Simulation summary

formula; case; functional; mean Born effective charge of N (perpendicular to c) [e]; mean Born effective charge of N (along c) [e]
wurtzite AlN with Be on 16.7% of the cation sites and Si on 16.7% of the cation sites; stress-free, one quasi-random Al32Be8Si8N48 cell; r2SCAN+rVV10; -2.52; -2.66
Zn/Ti co-substituted wurtzite AlN with cation-site fractions of 16.7% Zn and 16.7% Ti; (0001) film at +3% biaxial strain, one quasi-random Al32Zn8Ti8N48 cell; r2SCAN+rVV10; -2.69; -2.92
wurtzite Al0.75Sc0.25N with Zn on 18.8% of the cation sites and compensating vacancies on 6.25% of the N sites; stress-free, one quasi-random Al27Sc12Zn9N45 cell; r2SCAN+rVV10; -2.67; -2.85
wurtzite Al0.75Sc0.25N with Y on 16.7% of the cation sites; (0001) film at +2% biaxial strain, one quasi-random Al28Sc12Y8N48 cell; r2SCAN+rVV10; -2.83; -3.04
wurtzite Al0.75Sc0.25N with Y on 4.17% of the cation sites; stress-free, one quasi-random Al34Sc12Y2N48 cell; r2SCAN+rVV10; -2.74; -2.88
wz-Ga0.75Sc0.25N with a cation-site Gd concentration of 16.7%; stress-free, one quasi-random Ga28Sc12Gd8N48 cell; r2SCAN+rVV10; -2.90; -3.06
wz-Al0.75Sc0.25N with a cation-site Ga concentration of 33.3%; stress-free, one quasi-random Al20Ga16Sc12N48 cell; r2SCAN+rVV10; -2.73; -2.87
wurtzite AlN with Zn on 16.7% of the cation sites and Si on 16.7% of the cation sites; (0001) film at -2% biaxial strain, one quasi-random Al32Zn8Si8N48 cell; r2SCAN+rVV10; -2.53; -2.67